NH2NH adsorbed on Ir(111) precovered with 1.9 hfac per nm² (1.61 nm² cell, hfac: hexafluoroacetylacetonate) was studied in rev-vdW-DF2, where its nearest-neighbour N_ads–Ir_surf distance equals 2.10 angstrom, its N-H bond length of the adsorbed species equals 1.03 angstrom and its N–N bond length in the adsorbate equals 1.45 angstrom.